Computed values

Measurements on GaAs (F-43m) find a surface energy of 0.76 J/m² (single crystal, (110) face, double cantilever beam). r2SCAN gives the (11-20) face of WZ GaAs a surface energy of 0.6 J/m². r2SCAN gives the (10-1) face of Sc₆Sb₅Se (C2/m, #12) a surface energy of 0.5 J/m². r2SCAN predicts that the (210) face of Mg₈InSb₇F₄₀ (P1, #1) has a surface energy of 0.4 J/m². r2SCAN+rVV10 gives the (11-20) surface of Sc5CuIn3 (P63/mcm) a surface energy of 1.5 J/m². r2SCAN+rVV10 predicts that the (10-11) face of In₂SnBr₆ (R3, #146) has a surface energy of 0.1 J/m². r2SCAN gives the (101) face of ZrCrSi (Pnma, #62) a surface energy of 2.1 J/m². r2SCAN gives the (114) face of Dy₂PtAl₄Si₂ (I4/mmm, #139) a surface energy of 1.2 J/m². r2SCAN gives the (111) face of Cu₂HgSnTe₂Se₂ (C2, #5) a surface energy of 0.3 J/m².